Computed values

Q: What does r2SCAN+rVV10 give for MgGeAs2 in P3m1?
A: The net magnetization is 0.00 μB/atom.